Computed values

## non-crystalline In–Ga–Zn oxide with [In]:[Ga]:[Zn] = 2:1:2, O atom (bonded to 4 In and 1 Zn; 3.86 Å from the defect) at an O vacancy (charge 0; the missing O was bonded to 2 Ga and 1 Zn; nearest metals Ga at 1.4 Å, Ga at 1.7 Å, Zn at 2.0 Å, Zn at 3.0 Å and In at 3.2 Å)
HSE06 on r²SCAN geometries results
remark: such values missed their lab check; a learned potential made the glass
¹⁷O quadrupolar coupling constant C_Q: 1.55 MHz

## amorphous In-Ga-Zn oxide (In:Ga:Zn = 1:1:2), O atom (bonded to 2 Ga and 2 Zn; 3.40 Å from the defect) at interstitial H (charge +1; as a hydroxyl; nearest metals Zn at 2.3 Å, Zn at 2.5 Å, Ga at 2.5 Å, In at 2.9 Å and Ga at 3.0 Å)
HSE06 on r²SCAN geometries results
remark: such values missed their lab check; a learned potential made the glass; the sign means little, as η is near 1
¹⁷O quadrupolar coupling constant C_Q: -3.42 MHz

## reduced-density amorphous InGaZnO4 (ρ = 5.24 g cm⁻³), O atom (bonded to 2 In and 1 Zn at 1.94 to 2.23 Å), defect-free, quenched sample 4
r²SCAN with semicore states results
remark: such values missed their lab check; a learned potential made the glass
¹⁷O quadrupolar coupling constant C_Q: 4.47 MHz

## non-crystalline In-Zn oxide of metal composition In:Zn = 1:2, O atom (bonded to 1 In and 3 Zn; 2.64 Å from the defect) at an O vacancy holding two H (charge 0; as two H on metals; the missing O was bonded to 4 In; nearest metals In at 2.3 Å, In at 2.6 Å, In at 2.6 Å, In at 2.8 Å and Zn at 3.0 Å)
HSE06 on r²SCAN geometries results
remark: such values missed their lab check; a learned potential made the glass; the sign means little, as η is near 1
¹⁷O quadrupolar coupling constant C_Q: -1.98 MHz

## amorphous In-Ga-Zn oxide (In:Ga:Zn = 10:1:1), O atom (bonded to 4 In; 3.29 Å from the defect) at an O vacancy holding two H (charge +2; as one H on metal and a hydroxyl; the missing O was bonded to 3 In; nearest metals In at 1.8 Å, In at 2.3 Å, In at 2.3 Å, In at 3.2 Å and In at 3.6 Å)
HSE06 on r²SCAN geometries results
remark: such values missed their lab check; a learned potential made the glass
¹⁷O quadrupolar coupling constant C_Q: 2.93 MHz

## non-crystalline In–Ga–Zn oxide with [In]:[Ga]:[Zn] = 2:1:1, O atom (bonded to 1 In, 1 Ga and 1 Zn; to 1 In, 2 Ga and 1 Zn without the defect; 1.59 Å from the defect) at interstitial H (charge +1; as a hydroxyl; nearest metals Ga at 2.5 Å, Zn at 2.6 Å, In at 2.7 Å, Zn at 2.8 Å and In at 3.0 Å)
DFT-r2SCAN results
remark: such values missed their lab check; a learned potential made the glass; includes a lasting rearrangement of the glass
¹⁷O quadrupolar coupling constant C_Q: -3.07 MHz
asymmetry parameter of the nuclear quadrupole interaction: 0.61

## non-crystalline In–Ga–Zn oxide with [In]:[Ga]:[Zn] = 2:1:3, O atom (bonded to 1 In and 2 Zn; 2.94 Å from the defect) at interstitial H (charge -1; as H on metal; nearest metals Ga at 1.7 Å, Zn at 2.0 Å, Zn at 2.4 Å, Zn at 2.8 Å and Zn at 3.2 Å)
HSE06 on r²SCAN geometries results
remark: such values missed their lab check; a learned potential made the glass; usually not the lowest form at this charge
¹⁷O quadrupolar coupling constant C_Q: 4.66 MHz

## non-crystalline In–Ga–Zn oxide with [In]:[Ga]:[Zn] = 3:1:2, O atom (bonded to 3 In and 1 Zn at 1.97 to 2.32 Å), defect-free, quenched sample 7
LAK on r²SCAN geometries results
remark: such values missed their lab check; a learned potential made the glass
¹⁷O quadrupolar coupling constant C_Q: -3.73 MHz

## non-crystalline In-Zn oxide of metal composition In:Zn = 1:3, O atom (bonded to 2 In and 2 Zn at 1.94 to 2.15 Å), defect-free, quenched sample 4
LAK on r²SCAN geometries results
remark: such values missed their lab check; a learned potential made the glass; the sign means little, as η is near 1
¹⁷O quadrupolar coupling constant C_Q: -1.94 MHz

## non-crystalline Ga-Zn oxide of metal composition Ga:Zn = 5:1, O atom (bonded to 3 Ga and 1 Zn; 2.62 Å from the defect) at interstitial H (charge -1; as H on metal; nearest metals Ga at 1.7 Å, Ga at 2.0 Å, Ga at 2.2 Å, Ga at 2.7 Å and Ga at 2.9 Å)
HSE06 on r²SCAN geometries results
remark: such values missed their lab check; a learned potential made the glass; usually not the lowest form at this charge
¹⁷O quadrupolar coupling constant C_Q: -1.54 MHz

## non-crystalline In-Zn oxide of metal composition In:Zn = 1:1, O atom (bonded to 1 In and 3 Zn; to 2 In and 2 Zn without the defect; 3.82 Å from the defect) at interstitial H (charge -1; as a hydroxyl; nearest metals Zn at 2.5 Å, Zn at 2.6 Å, Zn at 2.7 Å, In at 2.8 Å and Zn at 3.0 Å)
HSE06 on r²SCAN geometries results
remark: such values missed their lab check; a learned potential made the glass; it may ionize in a larger cell; metals trap two of the electrons, and in HSE06 such forms are almost never as stable as charge +1; includes a lasting rearrangement of the glass
¹⁷O quadrupolar coupling constant C_Q: -3.13 MHz